Simulation summary

We ran PET-OMAD-S (machine-learned potential) on a neutral indium vacancy (V_{In}) (9-fold site) in PtIn5 (I4/mcm) (24-atom cell, Pt-rich) and found that its E_form is 0.19 eV.

We ran PET-OMat-S (machine-learned potential) on a neutral bromine vacancy (V_{Br}) (5-fold site) in Na2HgBr4 (Cmmm) (28-atom cell, from the pure elements) and found that its E_form is 2.04 eV.

When a neutral Os vacancy (6-fold site) in YbOs2 (P63/mmc) (36-atom cell, Yb-rich) is calculated with MACE-MPA-0 (machine-learned potential), the E_form is 1.74 eV.

When a neutral silver vacancy (V_{Ag}) (site 5 of 6) in AuAg15In4 (P4/mmm) (40-atom cell, from the pure elements) is calculated with PET-OMAD-S (machine-learned potential), the E_form is 0.76 eV.